Formula	Theory	Remark	Reaction energy with each species adsorbed separately [eV]
decomposition of surface-bound Ru(cyclo-C(CHCH3)CHCHCHCH) to adsorbed Ru and adsorbed cyclo-C(CHCH3)CHCHCHCH on ruthenium (10-11)	r2SCAN+rVV10//rev-vdW-DF2	this method puts whole depositions too far uphill	-0.29